Simulation summary

crystal	case	theory	remark	result
the reactant complex of the gas-phase ligand exchange IrF6 + BH3 → IrHF5 + BH2F	quartet	ωB97X-D3(BJ)	-	entropy at 298 K and 1 bar relative to the separated reactants -97.0 J/(mol K); total Hirshfeld charge on the first reactant's atoms -0.27 e; net spin population on the first reactant's atoms 2.08
H_i in a melt-quenched a-InGaZnO4 model, dT/dt = -3 K/ps during the quench	realization no. 4 of the 168-atom cell	DD-PBE0 + transition-state theory with r2SCAN prefactors	a learned potential made the glass; the activation energy is too high, to judge by measurements	activation energy of the defect's diffusivity (charge +1, 100 to 400 °C) 1.23 eV; log10 of the diffusivity's Arrhenius prefactor in cm²/s (charge +1, 100 to 400 °C) -1.3
amorphous SiOCN with 11% H (modelled as Si40O40N18C10H14)	one He atom, at one cell's bottleneck, in a ring of 9 Si, 6 N and 3 O atoms, centred 1.66 Å from the nearest atom of the undisturbed glass, closest contact He to H 1.85 Å, at the transition state	r2SCAN+rVV10	the glass is a bond-switching model	harmonic wavenumber of the guest with the glass held still (highest mode) 410 cm-1; harmonic wavenumber of the guest with the glass held still (2nd highest mode) 250 cm-1
TiO2 in the rutile structure with Ga on 2 of the Ti sites and Li on 2 of the interstitial sites in 8 formula units	space group C2, fully optimized lattice, most stable atomic arrangement found	r2SCAN+rVV10	not checked against measurements; functionals give different forms of the rutile cell	effective coordination number of Ga 4.9; largest displacement of Ga from its ideal site 0.38 Å; largest displacement of O from its ideal site 0.24 Å; mean bond length of Li 1.985 Å; shortest bond of Li 1.879 Å; effective coordination number of Li 4.7
bare Si(100), with buckled dimers (p(2×2))	C atom (in C2H6Ga; bonded to 3 H and Ga; one of 2 alike) of reacted GaMe3 (split into C2H6Ga (on Si) and CH3 (on Si)), coverage 0.85 per nm²	PBEsol ΔSCF on r2SCAN+rVV10 geometries	its lab check passed, but had no case like this; other products may be lower	core-level C 1s binding energy (from the vacuum level of the adsorbate-free surface, calibrated to one measured line) 288.89 eV
Si–O bond cleavage in SiH(OSiH3)2–OSiH3 (HSQ cluster model) by HF in aqueous solution	explicit solvation by 3 further H2O, 1 mol dm⁻³ etchant, by an associative mechanism	ωB97M-V/C-PCM//B3LYP-D4	this method missed its lab check	Gibbs energy barrier at 25 °C (largest rise from the reactants or any minimum reached first) 70.8 kJ/mol; log10 of the Eyring rate per bond in s⁻¹ (25 °C, 1 mol/L of etchant) 0.4
grain boundary diffusion of Se along the Σ5 (310)[001] symmetric tilt grain boundary in fcc Ag	-	DFT (PBEsol)	the same calculation in r2SCAN missed its lab check	energy of the substitutional Se above the most stable state of Se there 0.00 eV; energy of the pair of substitutional Se and a vacancy on Ag sites above the most stable state of Se there 0.49 eV; energy of the Se interstitial or interstitialcy above the most stable state of Se there 0.29 eV
gas-phase oxidative addition CoCp(CO) + CH3OH → CoH(CH3O)Cp(CO)	-	ωB97M-V//ωB97X-D3(BJ)	this method missed its lab check on transition metals' reaction enthalpies	reaction enthalpy at 298 K 48.0 kJ/mol; Gibbs energy of reaction at 100 °C and 1 bar 116.3 kJ/mol; Gibbs energy of reaction at 200 °C and 1 bar 135.0 kJ/mol; Gibbs energy of reaction at 300 °C and 1 bar 153.5 kJ/mol; Gibbs energy of reaction at 400 °C and 1 bar 171.9 kJ/mol
H⁻ production by DEA to gas-phase MoH(CO)4 with Mo(CO)4 as the neutral fragment	-	r2SCAN-D4//ωB97X-D3(BJ)	not checked against measurements	thermochemical threshold energy at 0 K 0.98 eV
Mo(110)-(2×1) with 0.5 ML of O in threefold hollow sites	C atom (in C4H9S; bonded to 2 H and 2 C; one of 2 alike) of reacted BuSH (split into C4H9S (on Mo) and H (on Mo)), areal coverage of 0.89 per square nanometer	RPBE ΔSCF on r2SCAN+rVV10 geometries	its lab check passed, but had no case like this; other products may be lower; the hole is probably overscreened in this small cell	core-level C 1s binding energy (from the Fermi level, calibrated to one measured line) 284.76 eV
ZrCl4 adsorbed on the fluorinated α-Al2O3(0001) surface with a bridging F density of 15.3 nm⁻²	non-dissociative adsorption, θ = 0.73 nm⁻²	r2SCAN+rVV10	-	deformation energy of the surface 0.00 eV; deformation energy of the adsorbate 0.00 eV; interaction energy of the deformed adsorbate and surface -0.36 eV; nonlocal dispersion term of the adsorption energy -0.29 eV; zero-point energy change on adsorption 0.01 eV; highest harmonic wavenumber of the adsorbate 425 cm-1
gas-phase abstraction pathway from TaI5 + CH3 to TaI4 + CH3I	-	r2SCAN-D4//ωB97X-D3(BJ)	the same calculation in ωB97M-V missed its lab check on activation energies; strong spin-orbit coupling is left out	activation enthalpy at 298 K (from separated reactants, doublet path) -2.2 kJ/mol
GaN(0001) surface with 3/4 ML OH and 1/4 ML H2O atop the surface Ga atoms	etch step *Ga + *OH + HF(g) → *Ga-F + H2O(g) (HF turning OH into H2O), 1.05 nm² surface cell	rev-vdW-DF2//r2SCAN+rVV10	not checked against measurements; a higher saddle may lie on the way; the polar slab has an unscreened field; the saddle covers only a later part of the step; the saddle covers only part of the step; the surface is metastable, as it has a lower form	reverse barrier (from the adsorbed products) 0.06 eV
one yttrium atom on free-standing graphene with a six-atom hole (one ring) whose 6 rim atoms are replaced by nitrogen	adsorption site, 66-atom periodic sheet	r2SCAN+rVV10	-	work function (on the atom's side) 3.86 eV
4H-SiC	palladium atom occupying a silicon lattice site (PdSi), at the h site of Si, total magnetic moment 2 μ_B for q = 0 and 3 μ_B for q = -1	DD-r2SCAN	-	mass-weighted displacement ΔQ between the charge states (0/-1) 0.65 amu^½ Å; largest displacement of an atom between the charge states (0/-1) 0.08 Å
aqueous conversion of [Nb(O2)2(OH)(H2O)3] (distorted dodecahedral, singlet, ligand bound by 4 O) to [Nb(HO2)(O2)(OH)2(H2O)2] (pentagonal bipyramidal, singlet, ligand bound by 3 O, protonated at O)	balanced by liquid water; ligand, in any protonation state: peroxide	r2SCAN-D4/SMD//B3LYP-D4 with no outer waters	not checked against measurements	standard Gibbs energy change at 25 °C 16.3 kJ/mol